First-principles data

orthorhombic HfZrRu3N5 (Imm2, no. 44)
functional: revPBE
remark: doubtful: it includes the strain energy of another functional's geometry
E_form: -0.24 eV/atom

orthorhombic BaAg2TiSe4 (I222, no. 23)
functional: PET-MAD-S 1.6 (machine-learned potential)
E_form: -1.15 eV/atom

hexagonal Li6NSb (P-6m2, no. 187)
functional: PBEsol
E_form: -0.32 eV/atom

ZrNbC2 (R-3m)
functional: LDA
remark: doubtful: it includes the strain energy of another functional's geometry
E_form: -0.80 eV/atom

Cs4SeS4 (P-43m)
functional: PBEsol+D3(BJ)
E_form: -0.99 eV/atom

Cd2Zn3S5 (R3m)
functional: LDA
E_form: -0.80 eV/atom

monoclinic Bi2TaPO8 (Cm, no. 8)
functional: PBE
E_form: -1.82 eV/atom

NbTiC (P3m1)
functional: SevenNet-l3i5 (machine-learned potential)
E_form: -0.60 eV/atom